Simulation summary

Ta₂AgF₁₂ [#2], (100)-oriented surface, F termination above 2 F by r²SCAN+rVV10 -> change in distance of the outermost F atoms from the slab midplane on relaxation 0.04 Å
LaPt3Ga4 [P4/mmm], (001) surface, ending in half a plane of La over Pt by r²SCAN -> change in distance of the outermost La atoms from the slab midplane on relaxation -0.62 Å
Bi₂Mg₂Sr [#164], (10-10)-oriented surface, a half layer of Sr termination above MgBi by r²SCAN+rVV10 -> change in distance of the outermost Sr atoms from the slab midplane on relaxation -0.34 Å
BiNiDy [#216], (100)-oriented surface, a half layer of Ni termination above DyBi by r²SCAN -> change in distance of the outermost Ni atoms from the slab midplane on relaxation -0.48 Å
Os₂CeB₂ [#70], (010)-oriented surface, B termination above CeOs₂ by r²SCAN -> change in distance of the outermost B atoms from the slab midplane on relaxation -0.22 Å
NaEu(C₂O₄)(SO₃)·3H₂O [#2], (01-1)-oriented surface, a half layer of H termination above H by r²SCAN+rVV10 -> change in distance of the outermost H atoms from the slab midplane on relaxation 0.03 Å
ZnCdSe₂ [#115], (112)-oriented surface, Se termination above CdZn by r²SCAN+rVV10 -> change in distance of the outermost Se atoms from the slab midplane on relaxation 0.18 Å
BaSnS3 [Pnma], (001) surface, ending in half a plane of S over Sn, S, Ba, S, S, Ba, S, Sn and 2 S by r²SCAN+rVV10 -> change in distance of the outermost S atoms from the slab midplane on relaxation -0.04 Å
Pb₉O₄Br₁₀ [#85], (100)-oriented surface, Pb termination above Br by r²SCAN+rVV10 -> change in distance of the outermost Pb atoms from the slab midplane on relaxation -0.33 Å
AlNi₉B₈ [#63], (110)-oriented surface, B termination above Ni₃B₂ by r²SCAN -> change in distance of the outermost B atoms from the slab midplane on relaxation -0.23 Å
GaCoZr [#189], (10-10)-oriented surface, a half layer of GaCoZr termination above Ga by r²SCAN -> change in distance of the outermost Ga atoms from the slab midplane on relaxation 0.12 Å, change in distance of the outermost Co atoms from the slab midplane on relaxation -0.16 Å, change in distance of the outermost Zr atoms from the slab midplane on relaxation -0.26 Å
NiAs-type NiTe, (10-10)-oriented surface, Te termination above 2 Ni by r²SCAN -> change in distance of the outermost Te atoms from the slab midplane on relaxation -0.09 Å